Simulation summary

Task: estimate the BLYP result for a (101̄0)-oriented hexagonal Mg₃La₃AuIn₂ surface (P6̄2m, #189) (13.3 Å thick film).
Answer: mean density of states in a window of roughly ±0.2 eV centred on E_F 1.109 states/eV per atom

Q: What does HSE12s give for a (110)-cut slab of IrRh₄ (film thickness ~8 Å, {210}-oriented with respect to the parent cubic axes, Pt in place of the outermost Rh)?
A: The calculated bandgap energy is 0.0 eV.

Q: What does PET-OMat-S (machine-learned potential) give for tetragonal FeInGaSe₄ (I4̄, #82)?
A: The atomic volume is 27 Å³ per atom.

Task: estimate the SCAN+rVV10 result for the neutral point defect V(Ge) (site 2 of 3) in monoclinic IrGe₂ (C2/m, #12) (36-atom supercell) (remark: doubtful).
Answer: mean density of states in a window of roughly ±0.4 eV centred on E_F 0.371 states/eV per atom

Q: What does HSE give for a (100)-oriented tetragonal Be₄CdTe₅ surface (I4̄m2, #119) (8.1 Å thick film)?
A: The calculated lowest direct bandgap is 2.606 eV.

Task: estimate the r²SCAN result for a (112̄0)-oriented hexagonal Mg₄IrPdIn₂ surface (P6̄m2, #187) (11.5 Å thick film).
Answer: surface energy σ 1.1 J/m2

Q: What does GGA-PBEsol give for RhCoNi2Ag2 (P1)?
A: The calculated bandgap energy is 0.0 eV.

Task: estimate the r2SCAN+rVV10 result for the (010) surface of Ag2GeSSe2 (Cmc21) (3.6 Å film).
Answer: E_vac − E_CBM 3.7 eV

Q: What does r2SCAN+SOC give for the neutral point defect Mg(Zn) in monoclinic Mg₆ZnGa (C2/m, #12) (32-atom supercell)?
A: The mean density of states in a window of roughly ±0.4 eV centred on E_F is 0.360 states/eV per atom.

Task: estimate the HSE result for triclinic Ba₄C₂N₄Br₂ICl (P1, #1) (remark: doubtful).
Answer: orientationally averaged effective hole mass (harmonic average) 2.987 m_0

Task: estimate the r²SCAN result for ZrOsAs (P-62m).
Answer: ΔH_f -0.7 eV/atom

Task: estimate the PET-OMAD-S (machine-learned potential) result for tetragonal Pt₄PdCu₄ (I4/mmm, #139).
Answer: lowest ω_opt(Γ) (< 0 if imaginary) 69.76 cm-1

Task: estimate the r²SCAN result for the neutral point defect V(As) (next to 1 Al and 3 In) in monoclinic In₂AlAs₃ (P2₁, #4) (48-atom supercell).
Answer: mean radial shift ⟨Δr⟩ of the defect's first neighbours (negative if inward) -0.201 angstrom and largest host-atom relaxation distance 0.714 angstrom

Task: estimate the r²SCAN result for a (112̄0)-cut slab of Ba₄CaTe₅ (film thickness ~10 Å, {110}-oriented with respect to the parent cubic axes, Sr in place of the outermost Ba).
Answer: ionization energy 4.5 eV

Q: What does HSE give for the neutral point defect V(P) (site 3 of 4) in triclinic TaNb₅As₂P₄ (P1, #1) (relative to the pure elements, supercell of 48 atoms) (remark: doubtful: it includes the strain energy of another functional's geometry)?
A: The defect formation enthalpy ΔH_f is 4.7 eV.

Q: What does r²SCAN give for Hg substituting for Al (4-fold site) in Ca2Al2O5 (Ima2) (1 in 8)?
A: The a is 14.98 angstrom, the b-axis length is 5.337 angstrom, the lattice parameter c is 5.206 angstrom, the average nearest-neighbor distance at the 4-coordinate dopant site is 2.195 angstrom and the relative variation of the volume per atom is 2.531 %.

Q: What does HSE give for a (010)-oriented orthorhombic W₄Mo₄Cr surface (Fmmm, #69) (9.3 Å thick film)?
A: The electron work function is 4.3 eV.

Task: estimate the TM result for the neutral point defect V(In) (site 2 of 2) in tetragonal CaIn₆Sn (P4/mmm, #123) (32-atom supercell).
Answer: mean density of states in a window of roughly ±0.4 eV centred on E_F 0.467 states/eV per atom

Task: estimate the r²SCAN result for the (001) surface of Ti6CO2 (Pnnm) (4.4 Å film).
Answer: average nearest-neighbour interatomic distance 1.977 angstrom, distance between the top and bottom atomic planes of the slab 2.879 angstrom and shortest interatomic distance 1.922 angstrom

Task: estimate the HSE result for a (110)-oriented tetragonal Ag₄Cu surface (P4/mmm, #123) (8.0 Å thick film) (remark: doubtful: it includes the strain energy of another functional's geometry).
Answer: surface energy σ 0.9 J/m2

Task: estimate the GGA-PBEsol result for orthorhombic Ba₃PbV₂O₈ (Amm2, #38).
Answer: magnetic moment per atom 0.1 Bohr magnetons per atom

Q: What does MACE-MPA-0 (machine-learned potential) give for hexagonal CaZnIn (P6̄2m, #189)?
A: The ΔH_f is -0.3 eV/atom.

Task: estimate the TASK result for the neutral point defect V(As) in hexagonal LiBeAs (P6₃mc, #186) (72-atom supercell).
Answer: calculated largest E_g near the Fermi energy 1.242 eV and calculated E_LUMO − E_HOMO 0.226 eV

Q: What does PBEsol+SOC give for S substituting for F in RaMoF6 (R-3m) (1 in 18)?
A: The total spin moment per cell is 4.961 μB, the largest on-site spin moment is 1.657 μB and the largest single-atom μ_orb (magnitude) is 0.270 μB.